When Ba2PbBi2 intermetallic in Cmc21, No. 36 is calculated with sX-LDA, the computed smallest direct gap is 0.432 eV.

When Sc8AsP5Te2 in Immm, No. 71 is calculated with HSE06 hybrid DFT, the volume is 20.4 Å³/atom.

We ran optB88-vdW on B2NAs in P3m1, No. 156 (fixed B2NP cell) and found that its computed band gap is 0.00 eV.

We ran r2SCAN meta-GGA on Co2Ga3 intermetallic in P-3m1, No. 164 (ε_[0001] = +1%, uniaxial) and found that its volume is 13.4 Å³/atom.